Computed values

Ba3SrO8 (No. 65) by DFT-HSE06 -> calculated electronic band gap 3.94 eV
Mo2N (I41/amd) by DFT-PBEsol -> shear modulus μ 106 GPa, Young's modulus 287 GPa; vs observed: Mo2N (fcc, Fm-3m): Young's modulus 401 GPa (film, nanoindentation)
Hf2B2O7 (No. 11) by DFT-HSE06 -> calculated electronic band gap 6.64 eV
Co3FeC2 (No. 6) by DFT-r2SCAN -> magnetic moment per atom 0.00 μB/atom
Ca2Li3PN4 (No. 164) by DD-RSH-CAM -> calculated smallest vertical gap relative to the band gap E_g, both from DD-RSH-CAM 0.48 eV
MgGe2SeCl4 (No. 156), S at the Cl position by r²SCAN+rVV10, against HSE06's band edges -> dopant acceptor ionisation energy from the valence-band edge 0.52 eV, deepest defect level measured from the nearest band edge 0.52 eV
Pd2LaSb2 (No. 129) by DFT-r2SCAN -> theoretical density 8.60 g/cm^3, formation energy ΔE_cp relative to the most competing phases -16 meV atom⁻¹, crystal binding energy relative to isolated atoms 4.40 eV/atom, density of states at the Fermi energy 0.35 per eV per atom
C15b Laves phase SnCu4Mg, face: (1 0 0) by a learned potential, on slabs that it relaxed and DFT didn't -> average surface energy of the equilibrium crystal shape from slabs relaxed with a machine-learned potential rather than DFT 1.49 J m-2, area fraction of the dominant facet family in the Wulff shape (MLIP-relaxed slabs, no DFT relaxation) 30 %, flatness of the Wulff construction from slabs optimized with a machine-learned interatomic potential and not with DFT 1, equilibrium crystal shape (ECS) elongation from MLFF-relaxed slabs without DFT relaxation 1, ECS sphericity from MLFF-relaxed slabs without DFT relaxation 0.98, area fraction of {100} facets in the Wulff shape (MLIP-relaxed slabs, no DFT relaxation) 14 %
Ta2Ba3O7 (No. 139) by DFT-r2SCAN -> heat of formation -3.09 eV/atom
InAuTe2 (No. 122), compare: mixture by DFT-PBEsol -> GGA-PBEsol atomic volume 32.62 Å³ per atom, formation energy calculated with the PBEsol functional -0.170 eV/atom
CoFeSb (No. 216), compare: mixture by RPBE -> volume calculated with the RPBE functional 16.81 Å³ per atom, RPBE formation energy -0.015 eV/atom, largest atomic magnetic moment calculated with the RPBE functional 2.99 μ_B
Zr6Ge2Si9P (No. 63) by DFT-r2SCAN -> shear modulus μ 88 GPa, Young's modulus 215 GPa